Simulation summary

Within GW (G₀W₀@r²SCAN), Sr3CuPtO6 (C2/c) is found to have a computed band gap of 3.08 eV. Within TASK, B5NPAs3 (Imm2) is found to have a computed band gap of 0.73 eV. Ti4PtGa (I422) (+0.8% biaxial strain parallel to (110)) was studied in DFT-PBEsol, where its computed band gap equals 0.00 eV. SbS (P-3m1) (-1% biaxial strain parallel to (0001)) was studied in r²SCAN+D4, where its computed band gap equals 0.00 eV. GeW4Se10 (P-3m1) (on the lattice of HfW4Se10) was studied in MGGAC, where its computed band gap equals 0.00 eV. AuNi2InSn4 (P-3m1) ((11-20) in-plane biaxial strain of +1%, no out-of-plane cell relaxation) was studied in HSE12, where its computed band gap equals 0.00 eV. Within PBE0, BaSrCl4 (P4/mmm) (+0.8% biaxial strain in the (110) plane) is found to have a computed band gap of 7.06 eV. C3H6N8 (P-1) was studied in DD-RSH-CAM, where its computed band gap equals 7.10 eV. Within DFT-r2SCAN, U2Ni3Al (P63/mmc) (ε_[11-20] = +2.4%, uniaxial) is found to have a computed band gap of 0.00 eV. Nb3In (Pm-3n) was studied in HSEsol, where its computed band gap equals 0.00 eV. In the lab, it shows a band gap of 0 eV (a metal, no gap). Within PBEsol+DMFT, Cu3NiTe4 (P-43m) (on the lattice of Cu3ZnTe4) is found to have a computed band gap of 0.00 eV. Within HSE03, Zn2Pd6B (Fm-3m) is found to have a computed band gap of 0.00 eV. Within mTASK, SbNS2F6 (C2/m) is found to have a computed band gap of 3.48 eV. Within DFT-HSE06, TiTa2 (P63/mmc) is found to have a computed band gap of 0.00 eV. La2Zn5Al3 (P-4m2) (at 3 GPa) was studied in DFT-r2SCAN, where its computed band gap equals 0.00 eV. Within PBEsol0, MgCdHg2Te4 (P3m1) (remark: doubtful: differences from other cells or methods may come from unequal k-meshes, smearings or other settings) is found to have a computed band gap of 1.21 eV.